Computed values

| compound | space group | theory | calculated band gap [eV] |
|---|---|---|---|
| Zr2Ti2PbP | I4mm | PBEsol | 0.00 |